Calculated properties

- α-cristobalite SiO2(101) with a single-silanol density of 4.9 nm⁻², band of the rock of CH2 bonded to C and N (mixed with the rock of CH3 bonded to C; the lower in wavenumber of 2 such; 2 modes per cell) at the reacting site after the step O-SiMe3* + SiH2(NEt2)2 → O-SiH2(NEt2)* + SiMe3(NEt2) (earlier: SiMe3(NMe2) binds at O-H and loses NMe2 as HNMe2), simulation cell of 1.6 nm²: rev-vdW-DF2 (remark: such values missed their lab check in r2SCAN+rVV10; the product may have lower forms) harmonic wavenumber (intensity-weighted mean) 766 cm-1